Calculated properties

compound & space group & measured & method & remark & calculated smallest valence-to-conduction band separation at the same k-point [eV] \\
\hline
CsPdTlP2 & Cmcm & - & DFT-HSE06 & - & 1.14 \\
Na$_{2}$NbWO$_{5}$N & Pc, No. 7 & - & r²SCAN+rVV10 & - & 1.72 \\
AgAlS2 & P3m1 & AgAlS2 (chalcopyrite, I-42d): band gap 3.13 eV & DFT-r2SCAN & - & 2.40 \\
MgZn2TeO6 & R3 & - & DFT-HSE06 & - & 3.85 \\
Br$_{2}$O & I4$_{1}$/amd, No. 141 & - & DFT-HSE06 & - & 1.73 \\
Pb$_{5}$Po$_{3}$Se$_{2}$ & R-3m, No. 166 & - & DFT-HSE06 & - & 0.66 \\
Cs$_{2}$TiS$_{3}$ & Cmcm, No. 63 & - & DFT-HSE06 & - & 2.23 \\
Cs$_{2}$Sn$_{2}$O$_{3}$ & C2/c, No. 15 & - & DFT-HSE06 & - & 1.70 \\
pyrite-type PtP$_{2}$ & Pa-3, No. 205 & - & DFT-r2SCAN & - & 1.74 \\
RbErO$_{2}$ & R-3m, No. 166 & - & DFT-HSE06 & 4f levels left out & 5.31 \\
KNO & P2$_{1}$/m, No. 11 & - & DFT-HSE06 & - & 5.22 \\
BaMn$_{2}$As$_{2}$ & I4/mmm, No. 139 & - & DFT-HSE06 & - & 1.30 \\